Simulation summary

DFT-HSE06 run on monoclinic hafnium dioxide, Hᵢ–F_O complex, 3-coordinate O site, mean O–Hf bond length 2.08 Å, spin-only moments 1 μB (charge -1) and 0 μB (charge -2), charge -2 in a higher-lying local minimum (remark: one charge is never the lowest (negative U); one charge would lose its carrier to a band; from an extrapolated curve; such values missed their lab check) finished: Franck–Condon energy E_FC in final charge state -2, from the ground-state geometry of initial charge state -1 = 0.64 eV, Huang–Rhys factor in charge state -2, starting from the geometry of charge state -1 = 16
RPBE run on interstitial C at the Σ5 (210)[001] symmetric tilt grain boundary in fluorite NiSi2, one solute atom per 1.30 nm² (remark: not checked against measurements; the cut leaves faces that lie above the crystal's plain ones) finished: ΔW_sep per solute atom (Rice-Wang), solute at the most stable site of either fracture surface, negative for embrittlement = 0.20 eV